crystal & space group & system & functional & remark & result & observed \\
\hline
FeI$_3$ & C2/m, no. 12 & - & rVV10 & doubtful & volume 32 Å³ per atom & - \\
RuCs$_{2}$Cl$_{2}$Br$_{4}$ & I4/mmm & - & PBEsol & - & theoretical band gap 0.0 eV & - \\
BaLaAl$_2$O$_6$ & P4/mmm, no. 123 & - & PET-OMat-S (machine-learned potential) & - & volume 12 Å³ per atom & - \\
Al2Br3I3 & P-6 & at 3 GPa & r2SCAN+D3(BJ) & - & lattice constant a 6.791 Å; lattice constant c 6.348 Å; density 4.417 g/cm³; mean distance to the nearest neighbour 2.336 Å; mean distance from the Al site to its 3 nearest neighbours 2.336 Å & - \\
Pb2SSe & Pmn21 & - & LDA & - & volume 26 Å³ per atom & - \\
Ba$_2$SrWO$_6$ & C2/m, no. 12 & (010)-plane biaxial strain: +2.25%, cell clamped out of plane & PBEsol & - & energy relative to the unstrained cell 11.31 meV/atom; mean in-plane stress, positive in tension 5.259 GPa & - \\
VClBr$_3$ & Pmn2$_1$, no. 31 & external pressure of 1 GPa & r2SCAN+D3(BJ) & - & lattice constant a 7.456 Å; lattice constant b 6.397 Å; lattice constant c 6.166 Å; density 3.682 g/cm³; mean distance to the nearest neighbour 2.219 Å; shortest distance from Cl to its first shell of neighbours 2.135 Å & - \\
C24H20O4 & P21/c & at 2 GPa & rVV10 & - & lowest optical phonon at the zone centre (negative if imaginary) 35.06 cm⁻¹ & - \\
Cu$_3$AlTe$_4$ & I$\bar{4}$2m, no. 121 & - & PBEsol & - & formation energy -0.1 eV per atom & - \\
PtCu6 & R-3 & - & GFN1-xTB (tight binding) & - & volume 14 Å³ per atom & - \\
1T-SnSe$_2$ & P$\bar{3}$m1, no. 164 & +0.75% isotropic strain within the (10$\bar{1}$0) plane & HSE06+D3 & - & theoretical band gap 1.4 eV & unstrained SnSe2 (CdI2 type (C6), P-3m1): band gap = 1.0 eV (indirect) \\
ordered Mg$_{0.25}$Zn$_{0.75}$Se$_{0.75}$Te$_{0.25}$ & P3m1, no. 156 & - & LDA & doubtful: it includes the strain energy of another functional's geometry & formation energy -0.7 eV per atom & - \\